First-principles data

r²SCAN predicts that Hf1 N1 Ta1 (#129) has a heat of formation of -1.23 eV/atom.